Calculated properties

Formula; Space group; Case; Functional; Remark; Formation energy [eV]
rutile IrO2; -; neutral Va(Ir) center, Ir-rich case, periodic cell with 24 atoms; DFT (r2SCAN); -; 3.9
AgY3Ca3S8; R-3m; neutral Ag(i) center, 30 atoms per supercell, pure elements as reference; SCAN+rVV10; doubtful: it includes the strain energy of another functional's geometry; 0.1
GaY4TeSe2; P2/m; neutral Va(Y) center (next to 1 Ga, 3 Se and 2 Te), 32 atoms per supercell, pure elements as reference; DFT-LDA; doubtful: it includes the strain energy of another functional's geometry; 2.3
SnGe4Si9; R3m; neutral H(i) center, 42 atoms per supercell, pure elements as reference; DFT (PBEsol); -; 1.1
La3SO3; R-3; neutral S vacancy, 28-atom cell, from the pure elements; DFT (PBEsol); -; 4.9
Bi2SnCd; I-42d; neutral Va(Sn) center, 32 atoms per supercell, pure elements as reference; SOGGA; doubtful: it includes the strain energy of another functional's geometry; 1.5
Sn4S3SeTe4; Cm; neutral Va(Sn) center (site 3 of 3), 48 atoms per supercell, pure elements as reference; hybrid DFT (HSE06); doubtful: it includes the strain energy of another functional's geometry; 0.8
Ti5HfN4; P-1; neutral Va(Ti) center (site 2 of 3), 30 atoms per supercell, pure elements as reference; DFT (PBEsol); -; 3.4
V2Bi4O11; P-1; neutral O(i) center, 34 atoms per supercell, pure elements as reference; DFT (r2SCAN); -; 0.7
Al9NiRu2Ti4; P4mm; neutral Va(Ti) center (site 4 of 4), 32 atoms per supercell, pure elements as reference; DFT (r2SCAN); -; 2.0
CuRbCl3; C2/c; neutral Va(Cu) center (site 1 of 2), 40 atoms per supercell, pure elements as reference; PET-OMat-S (machine-learned potential); -; 1.8
Cd5S3Se2; C2; neutral Se(S) center (site 1 of 2), 30 atoms per supercell, pure elements as reference; WC; doubtful: it includes the strain energy of another functional's geometry; 0.3